*SiHI → *SiI + *H on NbSi₂(10-12) (Si-terminated) | rev-vdW-DF2 | Si-H bond length in the transition state (breaking bond): 1.94 angstrom | magnitude of the TS imaginary frequency with the slab atoms held fixed: 401 cm⁻¹ | total net Bader charge of the adsorbed species in the TS geometry: -0.47 e | zero-point vibrational energy correction to the forward reaction barrier: -0.05 eV